DFT results

- 4H-SiC, copper-for-silicon substitution, 4H polytype, charge -1, spin 1, on the hexagonal site of Si, about C3v symmetry, nucleus: Cu with 4 C at 2.00 to 2.03 Å, part of the defect and with the most spin: PBEsol on HSE06 geometries (remark: transition-metal guests' couplings missed their lab check; not fully relaxed; the orbital term is left out, and may be large) ⁶³Cu anisotropic hyperfine constant b (A∥ = a + 2b) -45.8 MHz
- bixbyite In₂O₃ [Ia-3], copper-for-indium substitution, charge -1, spin 1/2, on the In site with 6 O at a mean 2.19 Å, about C2 symmetry, nucleus: Cu with 4 O at 1.99 to 2.17 Å, part of the defect and with the most spin: HSE06 (remark: transition-metal guests' couplings missed their lab check; the orbital term is left out, and may be large) ⁶³Cu anisotropic hyperfine constant b (A∥ = a + 2b) -292 MHz